{"compound": "the reaction CH3CHCH3* → CH3CCH3* + H* on Al-terminated γ-TiAl(110)", "method": "harmonic transition-state theory on rev-vdW-DF2", "remark": "this method missed its lab check on barriers", "log10 of the forward rate constant in s⁻¹ at 200 °C": 2.8, "log10 of the forward rate constant in s⁻¹ at 300 °C": 4.6, "log10 of the forward rate constant in s⁻¹ at 400 °C": 5.9, "log10 of the reverse rate constant in s⁻¹ at 300 °C, per site at unit coverages": 5.2}
{"compound": "β-Ga2O3", "space_group": "No. 12", "system": "substitutional C on the O site, at the O site with 4 Ga neighbors (average distance 2.01 Å), spin moment 1 μB in the -1 charge state and 0 μB in the -2 charge state, with the -1 charge state in a metastable structure", "method": "r2SCAN meta-GGA", "remark": "the host also self-traps holes; such values missed their lab check", "full width at half maximum of the emission band at 0 K for hole capture at charge -2 [eV]": 0.48}
{"compound": "Si0.5Ge0.5(100)-(2×1), with one H on each dimer atom", "system": "etch step (*Ge)2(*SiH)GeF + HF(g) → (*Ge)2GeF2 + *SiH2 (HF breaking the Ge-Si dimer bond), 1.22 nm² cell", "method": "r²SCAN+rVV10", "remark": "one random arrangement of the alloy", "equilibrium length of the newly formed Ge-F bond in the optimized product structure [Å]": 1.74, "equilibrium length of the newly formed Si-H bond in the optimized product structure [Å]": 1.48}
{"compound": "amorphous indium-zinc oxide (1:3 In:Zn)", "system": "13 O atoms (those within 4 Å of the defect) at an O vacancy (charge 0; the missing O was bonded to 2 In and 2 Zn; nearest metals Zn at 1.6 Å, Zn at 1.8 Å, In at 1.9 Å, In at 2.8 Å and Zn at 2.9 Å)", "method": "r2SCAN meta-GGA", "remark": "not checked against measurements; a learned potential made the glass", "average initial-state O 1s BE shift vs. the same atoms in the defect-free cell [eV]": 0.00}
{"compound": "aluminum-doped ZrO2, monoclinic P21/c polymorph, 18.8% cation-site substitution, 4.69% of O sites vacant as compensation", "system": "fully relaxed, single Zr26Al6O61 SQS", "method": "r2SCAN meta-GGA", "remark": "not checked against measurements", "shortest pseudocubic lattice parameter [Å]": 5.078, "median of the three pseudocubic lattice parameters [Å]": 5.142, "longest cell edge in the pseudocubic setting [Å]": 5.265}
{"compound": "an isolated pair of neutral Ga atoms", "system": "lowest electronic state found, relative to the separate atoms", "method": "scalar-relativistic LDA", "remark": "not checked against measurements", "potential energy of interaction with the atoms 0.6 Å apart [eV]": 830.0, "potential energy of interaction with the atoms 0.7 Å apart [eV]": 480.0, "potential energy of interaction with the atoms 0.8 Å apart [eV]": 287.9, "potential energy of interaction with the atoms 0.9 Å apart [eV]": 169.5, "potential energy of interaction with the atoms 1 Å apart [eV]": 100.5, "potential energy of interaction with the atoms 1.1 Å apart [eV]": 61.10}
{"compound": "hydrogen-terminated silicon (110) with one Si-H bond per top-layer atom", "system": "etch step (*Si)(*SiH)2SiH + HCl(g) → (*Si)(*SiH)2SiCl + H2(g) (HCl replacing H), in-plane cell area of 1.25 nm²", "method": "HSE06-D3(BJ)//r²SCAN+rVV10 with a CCSD(T) cluster correction", "remark": "r2SCAN+rVV10 missed its lab check on barriers; includes a rearrangement after desorption", "largest forward energy span between any two states of the reaction profile, including desorption [eV]": 1.66}
{"compound": "Al3Ni5", "space_group": "No. 65", "system": "nitrogen displaced off-center from the aluminum lattice site, Al(2b) site, setting with a < b", "method": "r²SCAN + defect scattering theory", "remark": "not checked against measurements", "direction-averaged residual resistivity per atomic percent in the dilute limit [μΩ cm per at.%]": 36.4, "residual resistivity increase per at.% of defects along [100], dilute limit [μΩ cm per at.%]": 31.3, "dilute-limit defect resistivity per at.% for current along b [μΩ cm per at.%]": 49.4, "Δρ0,c per at.% in the dilute limit [μΩ cm per at.%]": 28.5}